DFT results

When a Zn atom (bonded to 4 O at 1.88 to 2.23 Å) in In-Ga-Zn oxide (amorphous, 2:1:3 metal atomic ratio) (defect-free, quenched sample 4) is calculated with LAK on r2SCAN geometries (remark: such values missed their lab check; a learned potential made the glass), the ⁶⁷Zn NQCC (C_Q) is 28.7 MHz.
When a Zn atom (bonded to 4 O at 1.98 to 2.14 Å) in amorphous In-Zn oxide (In:Zn = 2:1) (defect-free, quenched sample 4) is calculated with LAK on r2SCAN geometries (remark: such values missed their lab check; a learned potential made the glass; the sign means little, as η is near 1), the ⁶⁷Zn NQCC (C_Q) is 18.6 MHz.
We ran r2SCAN meta-GGA on a Zn atom (bonded to 4 O and 1 H; to 4 O without the defect; 2.11 Å from the defect) at interstitial H (charge -1; as H on metal; nearest metals Ga at 1.5 Å, Zn at 2.1 Å, Ga at 2.7 Å, Zn at 2.9 Å and Ga at 3.1 Å) in amorphous Ga-Zn mixed oxide with a molar Ga-to-Zn ratio of 1:1 (remark: such values missed their lab check; a learned potential made the glass; usually not the lowest form at this charge) and found that its ⁶⁷Zn NQCC (C_Q) is -22.8 MHz and its asymmetry η$_Q$ of the quadrupole coupling tensor is 0.66.
We ran r2SCAN with semicore states on a Zn atom (bonded to 5 O at 1.94 to 2.15 Å) in amorphous In-Zn mixed oxide with a molar In-to-Zn ratio of 1:2 (defect-free, quenched sample 7) (remark: such values missed their lab check; a learned potential made the glass) and found that its ⁶⁷Zn NQCC (C_Q) is -9.6 MHz.
We ran r2SCAN meta-GGA on a Zn atom (bonded to 4 O; 2.51 Å from the defect) at interstitial H (charge +1; as a hydroxyl; nearest metals Zn at 2.5 Å, Zn at 2.5 Å, In at 2.7 Å, In at 2.7 Å and In at 2.7 Å) in amorphous In-Ga-Zn oxide (In:Ga:Zn = 1:1:2) (remark: such values missed their lab check; a learned potential made the glass; includes a lasting rearrangement of the glass) and found that its ⁶⁷Zn NQCC (C_Q) is -31.2 MHz and its asymmetry η$_Q$ of the quadrupole coupling tensor is 0.45.
When a Zn atom (bonded to 4 O; 3.59 Å from the defect) at interstitial H (charge -1; as a hydroxyl; nearest metals Ga at 2.4 Å, Zn at 2.4 Å, Zn at 2.8 Å, Zn at 3.0 Å and Zn at 3.1 Å) in amorphous Ga-Zn mixed oxide with a molar Ga-to-Zn ratio of 1:5 is calculated with r2SCAN meta-GGA (remark: such values missed their lab check; a learned potential made the glass; metals trap two of the electrons, and in HSE06 such forms are almost never as stable as charge +1; includes a lasting rearrangement of the glass), the ⁶⁷Zn NQCC (C_Q) is 21.6 MHz and the asymmetry η$_Q$ of the quadrupole coupling tensor is 0.47.
We ran LAK on r2SCAN geometries on a Zn atom (bonded to 5 O; to 4 O without the defect; 3.48 Å from the defect) at interstitial H (charge -1; as a hydroxyl; nearest metals Zn at 2.3 Å, Zn at 2.7 Å, Zn at 2.7 Å, Ga at 2.8 Å and In at 2.8 Å) in In-Ga-Zn oxide (amorphous, 1:1:4 metal atomic ratio) (remark: such values missed their lab check; a learned potential made the glass; metals trap two of the electrons, and in HSE06 such forms are almost never as stable as charge +1; includes a lasting rearrangement of the glass) and found that its ⁶⁷Zn NQCC (C_Q) is -12.2 MHz.
We ran r2SCAN meta-GGA on a Zn atom (bonded to 3 O; to 4 O without the defect; 3.84 Å from the defect) at an O vacancy (charge 0; the missing O was bonded to 1 In and 2 Ga; nearest metals Ga at 1.6 Å, Ga at 1.6 Å, In at 2.9 Å, Ga at 3.1 Å and Zn at 3.1 Å) in In-Ga-Zn oxide (amorphous, 1:2:1 metal atomic ratio) (remark: such values missed their lab check; a learned potential made the glass) and found that its ⁶⁷Zn NQCC (C_Q) is 50.7 MHz and its asymmetry η$_Q$ of the quadrupole coupling tensor is 0.36.
When a Zn atom (bonded to 4 O; to 5 O without the defect; 3.73 Å from the defect) at an O vacancy with one H 2.5 Å away (charge -1; as H on metal; the missing O was bonded to 4 In; the metals nearest to the vacant site are In at 1.9 Å, In at 2.0 Å, In at 2.5 Å, In at 2.7 Å and Ga at 3.6 Å) in amorphous InGaZnO4 of low density (5.53 g/cm³) is calculated with LAK on r2SCAN geometries (remark: such values missed their lab check; a learned potential made the glass; metals trap two of the electrons, and in HSE06 such forms are almost never as stable as charge +1; includes a lasting rearrangement of the glass), the ⁶⁷Zn NQCC (C_Q) is 13.2 MHz.
We ran HSE06 on r2SCAN geometries on a Zn atom (bonded to 4 O; 3.17 Å from the defect) at an O vacancy (charge +2; the missing O was bonded to 2 In and 2 Zn; nearest metals Zn at 2.1 Å, In at 2.2 Å, In at 2.3 Å, Zn at 2.4 Å and Zn at 3.2 Å) in In-Ga-Zn oxide (amorphous, 5:1:6 metal atomic ratio) (remark: such values missed their lab check; a learned potential made the glass; the sign means little, as η is near 1) and found that its ⁶⁷Zn NQCC (C_Q) is -28.4 MHz.
We ran LAK on r2SCAN geometries on a Zn atom (bonded to 5 O; 3.85 Å from the defect) at an O vacancy holding one H (charge +1; as H on metal; the missing O was bonded to 1 Ga and 3 Zn; nearest metals Zn at 1.7 Å, Zn at 2.3 Å, Zn at 2.5 Å, Zn at 2.6 Å and Ga at 3.3 Å) in amorphous Ga-Zn oxide (Ga:Zn = 1:2) (remark: such values missed their lab check; a learned potential made the glass; includes a lasting rearrangement of the glass) and found that its ⁶⁷Zn NQCC (C_Q) is 23.1 MHz.
We ran r2SCAN with semicore states on a Zn atom (bonded to 4 O at 1.93 to 2.10 Å) in amorphous In-Zn mixed oxide with a molar In-to-Zn ratio of 1:3 (defect-free, quenched sample 6) (remark: such values missed their lab check; a learned potential made the glass) and found that its ⁶⁷Zn NQCC (C_Q) is 22.1 MHz.
When a Zn atom (bonded to 4 O; 2.55 Å from the defect) at interstitial H (charge -1; as a hydroxyl; nearest metals Zn at 2.4 Å, Ga at 2.4 Å, Zn at 2.5 Å, Zn at 2.6 Å and Ga at 2.6 Å) in In-Ga-Zn oxide (amorphous, 1:3:6 metal atomic ratio) is calculated with HSE06 on r2SCAN geometries (remark: such values missed their lab check; a learned potential made the glass; metals trap two of the electrons, and in HSE06 such forms are almost never as stable as charge +1; includes a lasting rearrangement of the glass), the ⁶⁷Zn NQCC (C_Q) is -15.0 MHz.
We ran r2SCAN with semicore states on a Zn atom (bonded to 4 O at 1.91 to 2.10 Å) in In-Ga-Zn oxide (amorphous, 4:1:1 metal atomic ratio) (defect-free, quenched sample 6) (remark: such values missed their lab check; a learned potential made the glass; the sign means little, as η is near 1) and found that its ⁶⁷Zn NQCC (C_Q) is 25.4 MHz.
When a Zn atom (bonded to 4 O; 2.78 Å from the defect) at interstitial H (charge -1; as H on metal; nearest metals In at 1.8 Å, In at 1.9 Å, Zn at 2.8 Å, Ga at 2.9 Å and Zn at 3.2 Å) in In-Ga-Zn oxide (amorphous, 5:1:3 metal atomic ratio) is calculated with LAK on r2SCAN geometries (remark: such values missed their lab check; a learned potential made the glass; usually not the lowest form at this charge), the ⁶⁷Zn NQCC (C_Q) is -19.6 MHz.
When a Zn atom (bonded to 5 O; 2.99 Å from the defect) at an O vacancy with one H 3.6 Å away (charge -1; as H on metal; the missing O was bonded to 3 In and 1 Ga; the metals nearest to the vacant site are Zn at 1.5 Å, Ga at 1.6 Å, In at 2.5 Å, Zn at 2.8 Å and Zn at 3.5 Å) in amorphous In-Ga-Zn oxide (In:Ga:Zn = 3:1:2) is calculated with HSE06 on r2SCAN geometries (remark: such values missed their lab check; a learned potential made the glass; it may ionize in a larger cell; metals trap two of the electrons, and in HSE06 such forms are almost never as stable as charge +1), the ⁶⁷Zn NQCC (C_Q) is -18.0 MHz.
We ran r2SCAN meta-GGA on a Zn atom (bonded to 4 O; 3.70 Å from the defect) at interstitial H (charge -1; as H on metal; nearest metals In at 1.8 Å, Zn at 1.9 Å, Ga at 2.3 Å, In at 2.6 Å and In at 3.5 Å) in amorphous In-Ga-Zn oxide (In:Ga:Zn = 2:3:1) (remark: such values missed their lab check; a learned potential made the glass; usually not the lowest form at this charge; includes a lasting rearrangement of the glass) and found that its ⁶⁷Zn NQCC (C_Q) is -13.8 MHz and its asymmetry η$_Q$ of the quadrupole coupling tensor is 0.88.
When a Zn atom (bonded to 4 O; 3.68 Å from the defect) at an O vacancy holding one H (charge -1; as H on metal; the missing O was bonded to 1 In and 3 Zn; nearest metals Zn at 1.9 Å, Zn at 2.0 Å, Zn at 2.1 Å, In at 2.6 Å and Zn at 3.1 Å) in amorphous In-Zn oxide (In:Zn = 1:5) is calculated with HSE06 on r2SCAN geometries (remark: such values missed their lab check; a learned potential made the glass; metals trap two of the electrons, and in HSE06 such forms are almost never as stable as charge +1), the ⁶⁷Zn NQCC (C_Q) is -10.8 MHz.
We ran r2SCAN meta-GGA on a Zn atom (bonded to 4 O; to 6 O without the defect; 2.51 Å from the defect) at an O vacancy (charge +2; the missing O was bonded to 2 Ga and 2 Zn; nearest metals Ga at 2.2 Å, Ga at 2.4 Å, Zn at 2.5 Å, Zn at 2.8 Å and Ga at 3.4 Å) in amorphous Ga-Zn oxide (Ga:Zn = 5:1) (remark: such values missed their lab check; a learned potential made the glass) and found that its ⁶⁷Zn NQCC (C_Q) is -29.2 MHz and its asymmetry η$_Q$ of the quadrupole coupling tensor is 0.30.
We ran LAK on r2SCAN geometries on a Zn atom (bonded to 3 O and 1 H; to 4 O without the defect; 1.97 Å from the defect) at an O vacancy holding two H (charge 0; as two H on metals; the missing O was bonded to 2 Ga and 1 Zn; nearest metals Ga at 2.0 Å, Zn at 2.0 Å, Ga at 2.3 Å, Ga at 3.2 Å and Ga at 3.2 Å) in amorphous Ga-Zn mixed oxide with a molar Ga-to-Zn ratio of 2:1 (remark: such values missed their lab check; a learned potential made the glass) and found that its ⁶⁷Zn NQCC (C_Q) is 36.1 MHz.
When a Zn atom (bonded to 4 O at 1.88 to 2.09 Å) in In-Ga-Zn oxide (amorphous, 1:4:1 metal atomic ratio) (defect-free, quenched sample 4) is calculated with LAK on r2SCAN geometries (remark: such values missed their lab check; a learned potential made the glass), the ⁶⁷Zn NQCC (C_Q) is -25.0 MHz.
We ran r2SCAN meta-GGA on a Zn atom (bonded to 4 O; to 5 O without the defect; 2.73 Å from the defect) at an O vacancy (charge +2; the missing O was bonded to 1 In, 1 Ga and 1 Zn; nearest metals In at 2.3 Å, Zn at 2.7 Å, Zn at 2.7 Å, Ga at 3.2 Å and Ga at 3.4 Å) in In-Ga-Zn oxide (amorphous, 4:2:3 metal atomic ratio) (remark: such values missed their lab check; a learned potential made the glass; includes a lasting rearrangement of the glass) and found that its ⁶⁷Zn NQCC (C_Q) is 37.9 MHz and its asymmetry η$_Q$ of the quadrupole coupling tensor is 0.31.